Calculated properties

According to r2SCAN meta-GGA, La1 Ru1 Sn1 (Pnma) has a reflectance (λ = 450 nm) of 50 %, a reflectance (λ = 550 nm) of 47 %, a reflectance (λ = 633 nm) of 47 % and a reflectance (λ = 650 nm) of 47 %.

According to r2SCAN meta-GGA, As1 S3 Sc4 (Cmmm) has a distance between the nearest scandium and sulfur atoms of 2.62 Å and a distance between the nearest scandium and arsenic atoms of 2.66 Å.

At the r²SCAN+rVV10 level, C8H16N2O8S2 (P2_1/c) shows an average volume per atom of 9 A^3/atom.

At the r2SCAN meta-GGA level, Ga1 Nb1 O6 Sr2 (C2/m) shows a ⟨q_Bader⟩(Sr) of 1.63 e, a ⟨q_Bader⟩(Ga) of 2.03 e, a ⟨q_Bader⟩(Nb) of 2.84 e and a ⟨q_Bader⟩(O) of -1.36 e.